DFT results

| crystal | symmetry | theory | elastic constant (C11) [GPa] | elastic constant (C12) [GPa] | elastic constant (C13) [GPa] | elastic constant (C33) [GPa] | elastic constant (C44) [GPa] | elastic constant (C66) [GPa] |
|---|---|---|---|---|---|---|---|---|
| Zr4InSn | P4/mcc | r2SCAN | 156 | 71.6 | 70.1 | 209 | 81.7 | 50.9 |